Calculated properties

Formula; Space group; Functional; Calculated electronic band gap [eV]
rhombohedral Hf3TiN4; R-3m, no. 166; rVV10; 0.00